DFT results

RbBa2TlI6 [R3] | r²SCAN (remark: doubtful) | hole mass (harmonic mean over directions) 3.224 m_e
Ca2SiSe2S2 [Cc] | r²SCAN | hole mass (harmonic mean over directions) 1.171 m_e | highest zone-centre vibration of the computed cell 537.8 cm⁻¹ | energy of mixing from Ca2SiS4 and Ca2SiSe4 in the Ama2 structure -7.64 meV/atom
Sr2Au2AsPO8 [Amm2] | mBEEF | hole mass (harmonic mean over directions) 1.292 m_e
Ca3GeO5 [P-43m] | r²SCAN | hole mass (harmonic mean over directions) 2.146 m_e
NaAcSeTe [R3m] | r²SCAN+D3(BJ) | hole mass (harmonic mean over directions) 0.760 m_e
RbKNa4H6 [C2/m] | TASK (remark: doubtful) | hole mass (harmonic mean over directions) 2.305 m_e
Sn4SSeTe2 [Pm] | r²SCAN+rVV10 | hole mass (harmonic mean over directions) 0.314 m_e
ordered Rb0.5Li0.5F [Cmcm] | BEEF-vdW (remark: doubtful) | hole mass (harmonic mean over directions) 4.507 m_e
BTeF [Amm2] | rVV10 | hole mass (harmonic mean over directions) 0.509 m_e
BeHg4Se5 [I-4] | MGGAC | hole mass (harmonic mean over directions) 0.242 m_e
NaAcPb2S4 [I4/mmm] | optB88-vdW | hole mass (harmonic mean over directions) 0.164 m_e
BeCuP [F-43m] | r²SCAN | hole mass (harmonic mean over directions) 0.266 m_e